First-principles data

## GaAgP2Se2S4 (P1, #1)
r2SCAN+D3(BJ) results
volume: 21.5 Å³ per atom